{"compound": "diamond cubic Si", "system": "Zn_{Si}-Cᵢ complex, net spin 1 μB at charge +1 and 0 μB at charge 0", "method": "DD-r²SCAN", "remark": "it has rearranged away from the named sites; the same atoms are lower as another defect; such values missed their lab check", "Franck–Condon relaxation energy in charge state +1 after a vertical transition from charge state 0 [eV]": 0.24, "Huang–Rhys factor for lattice relaxation after the charge-state change 0 → +1, evaluated in charge state +1": 21, "effective vibrational quantum ħΩ at charge +1 along the generalized coordinate Q between charge states +1 and 0 [meV]": 11, "Franck–Condon relaxation energy in charge state 0 after a vertical transition from charge state +1 [eV]": 0.28, "Huang–Rhys factor for lattice relaxation after the charge-state change +1 → 0, evaluated in charge state 0": 24, "effective vibrational quantum ħΩ at charge 0 along the generalized coordinate Q between charge states +1 and 0 [meV]": 11}
{"compound": "h-BN", "system": "Be_{B}-N_{B} complex, at the measured lattice, charge 0, spin 1/2, about Cs symmetry, nucleus: N with 1 N at 1.40 Å and 2 B at 1.46 to 1.51 Å, 1.4 Å from the atom with the most spin", "method": "DFT-HSE06", "smallest-magnitude principal value of the ¹⁴N hyperfine tensor [MHz]": -5.12, "intermediate-magnitude principal value of the ¹⁴N hyperfine tensor [MHz]": -5.53, "A(¹⁴N) principal value (largest in magnitude) [MHz]": 9.40, "core polarisation term of the ¹⁴N isotropic HFCC [MHz]": -3.80}
{"compound": "SiO₂(101) (α-cristobalite, single SiOH: 4.9 nm⁻²)", "system": "C atom (in C6H20HfLaN3O2; bonded to 3 H, N and La) of the adsorbed product of the step La-O-H* + Hf(NMe2)4 → La-O-Hf(NMe2)3* + HNMe2 (earlier: LaCp3 binds at O-H and loses Cp as CpH, then H2O replaces the grafted group's Cp with OH, releasing CpH (twice)), coverage 0.61 per nm²", "method": "r²SCAN ΔSCF on r²SCAN+rVV10 geometries", "remark": "not checked against measurements; the product may have lower forms; less sure, as electrons probably drifted into a level that the hole pulls down", "C 1s binding-energy shift relative to gas-phase Hf(NMe2)4 (C bonded to 3 H and N), averaged over 8 atoms of this kind [eV]": 0.84, "C 1s core-level shift, final-state (screening) term, referenced to the average over 8 C bound to 3 H and N in gaseous TDMAH [eV]": -0.59}
{"compound": "molecularly adsorbed 1,3-cyclohexadiene on Ir (100)", "system": "1.86 nm² cell, chd: 1,3-cyclohexadiene", "method": "optB88-vdW//rev-vdW-DF2", "remark": "not checked against measurements", "average adsorption energy per adsorbate at a coverage of 0.5 nm⁻² (negative if bound) [eV]": -2.87, "average adsorption energy per adsorbate at a coverage of 1.1 nm⁻² (negative if bound) [eV]": -2.85, "average adsorption energy per adsorbate at a coverage of 1.6 nm⁻² (negative if bound) [eV]": -2.82, "average adsorption energy per adsorbate at a coverage of 2.1 nm⁻² (negative if bound) [eV]": -2.81, "average adsorption energy per adsorbate at a coverage of 2.7 nm⁻² (negative if bound) [eV]": -2.73}
{"compound": "clean AlAs(001)-c(4×4)β", "system": "reaction AsH2C(CH3)3(g) → AsHC(CH3)3* + H* (dissociative adsorption) at the two atoms of one dimer (bare As and bare As), the dimer is the middle one of its block, 1.28 nm² cell", "method": "r²SCAN+rVV10", "remark": "other bonds change too", "formed As-As bond length in the final state (FS) [angstrom]": 2.53, "new H-As bond length in the product [angstrom]": 1.51}
{"compound": "4H-SiC(000-1), with one F on each top C atom", "system": "etch step (*Si)3CF + H(g) → (*Si)2CHF + *Si• (H• breaking the C-Si back bond, from the C side), 0.98 nm² cell", "method": "RPBE//r²SCAN+rVV10", "remark": "not checked against measurements; on the hexagonally stacked one of this polytype's two terraces", "energy of adsorption before reaction (negative = favourable) [eV]": 0.03, "ΔE (separated reactants → product) [eV]": 0.13, "reaction energy ΔE at the best site identified (product minus isolated reactants) [eV]": -0.14}
{"compound": "Nb", "space_group": "Im-3m, #229", "system": "F atoms dispersed at random in the lattice interstices, 6.0 per 100 lattice sites", "method": "DFT-PBEsol", "rms displacement u_rms of atoms from their lattice sites [angstrom]": 0.17, "largest principal strain against the perfect crystal at equal volume, in any cell, uncertain by up to 2 points [%]": 2.0, "mean coordination number (CN) of an interstitial with Nb atoms": 5.7}
{"compound": "AlN(0001) slab with three F adatoms per four first-layer Al atoms", "system": "surface F atom (bonded to Al, and to In of the adsorbate; 0.1 Å below the adsorbate-free surface's top heavy atom) beside intact adsorbed InMe3, coverage 1.00 per nm²", "method": "r²SCAN on r²SCAN+rVV10 geometries", "remark": "the slab has an unscreened polarization field; partly dissociated, with a bond stretched by over 18%; at best metastable, as a reacted form is lower; a bond of the surface opens", "Q_Bader of F (ground state) [e]": -0.85, "atoms-in-molecules (AIM) charge on F with the core vacancy present and its charge counted [e]": -0.05}
{"compound": "As2Se3", "space_group": "C2/m", "system": "vanadium (V, which isn't a vacancy) on As's site, on the 4i site with 6 Se neighbours at a mean 2.68 Å", "method": "r²SCAN+rVV10 with HSE06 band edges", "remark": "a charge may not be stable; a further charge may be stable; this method missed its lab check", "lowest stable charge state q [e]": -3}
{"compound": "Si0.5Ge0.5(100)-(2×1), with one Cl on each dimer atom", "system": "N atom (bonded to 2 C, and to Ge of the surface) of intact adsorbed pyridine, coverage 0.82 per nm²", "method": "r²SCAN ΔSCF on r²SCAN+rVV10 geometries", "remark": "not checked against measurements; one random arrangement of the alloy; a bond of the surface opens; less sure, as electrons probably drifted into a level that the hole pulls down", "nitrogen 1s core-level binding energy shift relative to N with 2 C neighbours in gaseous pyridine [eV]": 1.68, "final-state (screening) part of the N 1s shift (relative to N bonded to 2 C in gaseous pyridine) [eV]": -2.36}
{"compound": "amorphous 4:1:1 indium-gallium-zinc oxide", "system": "O atom (bonded to 2 In, 1 Ga and 1 Zn; 3.01 Å from the defect) at an O vacancy (charge +2; the missing O was bonded to 4 In; nearest metals In at 2.2 Å, In at 2.4 Å, In at 2.5 Å, In at 2.7 Å and In at 3.6 Å)", "method": "LAK on r²SCAN geometries", "remark": "such values missed their lab check; a learned potential made the glass", "¹⁷O quadrupolar coupling constant C_Q [MHz]": 2.68}
{"compound": "BiSbTe₃", "space_group": "P2/m, #10", "system": "Alᵢ, an ordered alloy", "method": "DD-RSH-CAM", "remark": "this charge state isn't settled", "dNN(Al–Te) at q = +3 [angstrom]": 2.57, "dNN(Al–Te) at q = +1 [angstrom]": 2.64}